First-principles data

| Formula | Symmetry | System | Theory | Remark | Calculated smallest direct gap [eV] |
|---|---|---|---|---|---|
| La4AuBr5 | C2/m | (010) surface, 4.1 Å film | HSEsol | doubtful: the gap is so narrow that the bands may be crossed or inverted | 0.218 |
| RbBr2Cl | Cm | (010) surface, 10.2 Å film | hybrid DFT (HSE06) | - | 3.138 |
| beryllium zinc telluride (BeZn2Te3) | P3m1, #156 | - | hybrid DFT (HSE06) | - | 2.677 |
| cesium lithium iridium bromide (Cs2LiIrBr6) | P-3m1, #164 | (11-20) surface, 11.2 Å film | HISS | - | 3.629 |